DFT results

HSE gives a (110) thin film of NbRh2Al3 (~8 Å thick, indexed on the ordered crystal's axes, outermost Al replaced by Ag) a N(E) within ~0.2 eV of EF of 0.430 states/eV per atom. r²SCAN+rVV10 gives V2TaNb2C5 [C2/m, monoclinic] a N(E) within ~0.2 eV of EF of 0.341 states/eV per atom.